hexagonal Tl3PO4 (P63) / HSE06 hybrid DFT / volume: 21.5 Å³ per atom
tetragonal Ga2CoMn (I4/mmm), neutral vacancy on the manganese sublattice (VMn), 32-atom host supercell / DFT (PBEsol) / density of states within about 0.4 eV of the Fermi level: 0.665 states/eV per atom / spin polarisation near the Fermi level: -2.02 % / net spin moment of the cell: 2.454 μB / largest spin moment on one atom: 2.874 μB
orthorhombic perovskite ZrSrO3 (Pnma), phosphorus substitutional on oxygen (PO) (site 2 of 2), doped with 8.33% phosphorus / DFT-LDA (remark: doubtful: the moment doesn't fit the electron count, so bands are partly filled on this k-mesh) / net spin moment of the cell: 0.873 μB / largest spin moment on one atom: 0.273 μB
tetragonal ZnCu2GeTe4 (I-4), chlorine substitutional on tellurium (ClTe), substituted fraction x = 1/16 / r2SCAN meta-GGA / lattice constant a: 5.985 Å / lattice constant c: 12.08 Å / mean distance from the doped site to its 4 nearest neighbours: 2.626 Å / change in volume per atom: -0.599 %
monoclinic CdSr2TeO6 (C2/m) / DFT-LDA (remark: doubtful) / hole mass (harmonic mean over directions): 2.267 m_e
tetragonal Cu6AgCo (P4/mmm), neutral cobalt-on-silver antisite defect (CoAg), 32-atom supercell, elemental reference states / r2SCAN meta-GGA / formation energy: 0.22 eV
tetragonal Al5Ni2Zr (I4/mmm), (100) surface, d_slab = 10.0 Å / DFT (PBEsol) / density of states within about 0.2 eV of the Fermi level: 0.446 states/eV per atom
rhombohedral SnInAg (R3m), (11-20) surface, d_slab = 8.4 Å / BEEF-vdW / work function: 4.22 eV